Calculated properties

(100) TaTiRu<sub>2</sub> surface (Pmma), thickness t = 6.6 Å by DFT-LDA (remark: doubtful: it includes the strain energy of another functional's geometry) => surface energy 2.7 J m-2
Zr<sub>2</sub>PbSi (Pmn2<sub>1</sub>) by DFT (PBE) => mean atomic volume 22 A^3/atom
WMoO<sub>6</sub> (Pmn2<sub>1</sub>) by rev-vdW-DF2 => m<sub>e</sub>* 0.77 m_e
(010) RuRhCoAl<sub>3</sub> surface (Amm2), thickness t = 8.3 Å by r2SCAN meta-GGA => density of states N(E) averaged over approximately E<sub>F</sub> ± 0.2 eV 0.545 states/eV per atom
(110) fcc copper surface, thickness t = 6.3 Å by SevenNet-0 (machine-learned potential) => surface energy 1.6 J m-2 [observed: Cu (Fm-3m): mean surface energy = 1.725 J/m² (crystal-vapour)]
(110) WMoSi<sub>4</sub> surface (P4/mmm), thickness t = 6.8 Å by DFT (PBEsol) => surface energy 2.5 J m-2
(001) Ta<sub>4</sub>InTe<sub>4</sub>Se<sub>4</sub> surface (F-43m), thickness t = 16.8 Å by r2SCAN meta-GGA => density of states N(E) averaged over approximately E<sub>F</sub> ± 0.2 eV 0.418 states/eV per atom
stishovite (silica) (P4<sub>2</sub>/mnm), (100) face, thickness t = 6.3 Å by PET-OMat-S (machine-learned potential) => surface energy 1.0 J m-2 [observed: SiO2 (amorphous): mean surface energy = 0.259 J/m² (296 K, surface in air, HF solution calorimetry)]
(10-10) In<sub>5</sub>GaP<sub>6</sub> surface (P31m), thickness t = 6.2 Å by HSE06@PBE => calculated smallest valence-to-conduction band gap at the same k-point 2.013 eV
Al<sub>3</sub>GaP<sub>2</sub>As<sub>2</sub> (Pm) by DFT (PBEsol) => polycrystalline transverse sound velocity 3.537 km/s, Θ<sub>D</sub> (elastic) 420.9 K
Ir3CuCo2Al6 (P-3m1), (10-10) surface, 7.3 Å film by DFT (PBE) => density of states N(E) averaged over approximately E<sub>F</sub> ± 0.2 eV 0.469 states/eV per atom
Ti<sub>4</sub>ZnSiC<sub>2</sub> (P-6m2), neutral missing Ti atom (site 2 of 2), pure-element reservoirs, 32-atom supercell by RPBE (remark: doubtful: it includes the strain energy of another functional's geometry) => ΔE<sub>f</sub> 4.6 eV
(100) rutile vanadium dioxide surface (P4<sub>2</sub>/mnm), thickness t = 9.1 Å by DFT (PBE) => density of states N(E) averaged over approximately E<sub>F</sub> ± 0.2 eV 0.649 states/eV per atom
(010) TiW surface (Cmmm), thickness t = 6.8 Å by DFT (PBE) => surface energy 2.5 J m-2
Ga<sub>3</sub>As<sub>2</sub>Sb (I-4m2) by DFT (PBE) (remark: doubtful: it includes the strain energy of another functional's geometry) => formation energy per atom -0.3 eV per atom
ZnBi (Pbca), (001) surface, 8.3 Å film by revPBE+D3(BJ) (remark: doubtful: the gap is so narrow that the bands may be crossed or inverted) => calculated smallest valence-to-conduction band gap at the same k-point 0.216 eV
Ga<sub>5</sub>Al<sub>2</sub>As<sub>7</sub> (Cm), Ga-site Zn (site 2 of 5), site fraction 1/15 by r2SCAN meta-GGA (remark: doubtful: it includes the strain energy of another functional's geometry) => substitutional energy 0.8 eV
Be<sub>2</sub>Br<sub>3</sub>Cl (Cm) by PET-OMAD-S+D3(BJ) (machine-learned potential) => formation energy per atom -1.3 eV per atom
W4MoC5 (Cm), neutral C vacancy (site 5 of 5), 30-atom cell by DFT (PBEsol) => density of states N(E) averaged over approximately E<sub>F</sub> ± 0.4 eV 0.253 states/eV per atom
CdZnS<sub>2</sub> (P3m1) by DFT (PBE) => calculated smallest valence-to-conduction band gap at the same k-point 1.268 eV
NbW<sub>2</sub>S<sub>5</sub>Se (Cm), 2D sheet, 2 layers thick by DFT-LDA => density of states N(E) averaged over approximately E<sub>F</sub> ± 0.2 eV 0.406 states/eV per atom
InGa2N3 (Cmc21), (100) surface, 9.9 Å film by PET-OMAD-S+D3(BJ) (machine-learned potential) => surface energy 2.1 J m-2
(100) PtPdSi<sub>2</sub> surface (Pmn2<sub>1</sub>), thickness t = 5.4 Å by DFT (PBE) => density of states N(E) averaged over approximately E<sub>F</sub> ± 0.2 eV 0.412 states/eV per atom
Ga<sub>2</sub>Al<sub>3</sub>P<sub>3</sub>As<sub>2</sub> (Cm), neutral missing Ga atom (next to 2 As and 2 P), pure-element reservoirs, 30-atom supercell by PET-OMat-S+D3(BJ) (machine-learned potential) => ΔE<sub>f</sub> 4.0 eV
(101) Zr<sub>2</sub>Ni surface (I4/mcm), thickness t = 8.0 Å by DFT (PBEsol) => average nearest-neighbor distance ⟨d<sub>NN</sub>⟩ 2.587 Å, film thickness (nucleus to nucleus) 6.564 Å, minimum interatomic distance 2.524 Å
normal spinel zinc ferrite by PW91 (remark: not the ground state) => net spin moment 1.3 μB/atom
CeLaFe<sub>2</sub>Si<sub>2</sub> (P4mm), La-site Ba, site fraction 1/4 by DFT (PBEsol) => a 4.032 Å, c lattice constant 6.986 Å, mean dopant-site bond length (CN = 10) 3.292 Å, volume change per atom 2.386 %
(010) Sc<sub>3</sub>InN<sub>4</sub> surface (C2/m), thickness t = 6.4 Å by DFT (PBE) (remark: doubtful: it includes the strain energy of another functional's geometry) => surface energy 2.2 J m-2
AgCuZn2 (P4/mmm), (110) surface, 8.5 Å film by DFT (PBE) => average nearest-neighbor distance ⟨d<sub>NN</sub>⟩ 2.591 Å, film thickness (nucleus to nucleus) 6.451 Å, minimum interatomic distance 2.511 Å
Al3GaSb3Bi (Pmm2), neutral Sb-on-Ga antisite, 32-atom cell by DFT (PBEsol) => average outward movement of the atoms coordinating the defect site 0.257 Å, max. displacement of host atoms 0.270 Å
Rb<sub>2</sub>In<sub>2</sub>Br<sub>3</sub>F<sub>3</sub> (R3m) by PET-MAD-S 1.6 (machine-learned potential) => highest zone-center phonon frequency of the computed cell 419.8 1/cm
(11-20) GaAl<sub>2</sub>P<sub>2</sub>As surface (P3m1), thickness t = 3.9 Å by DFT (PBEsol) => surface energy 0.7 J m-2